Calculated properties

With VASP (PBEsol with hybrid band edges), we obtain for WSe2, doped with 10^18 cm⁻³ Ta, grown at 1000 °C with anion share 0.1 (remark: an upper limit) a log10 of the compensating charge concentration in cm⁻³ of 12.
With r2SCAN+rVV10, we obtain for an epsilon-tantalum(III) nitride(10-10) slab [P-62m, No. 189] a surface energy γ of 3.63 J m-2.